First-principles data

## Pb2SSe in R-3m, (11-20) surface, 8.6 Å film
DFT (LDA) results
VBM depth below vacuum: 4.82 eV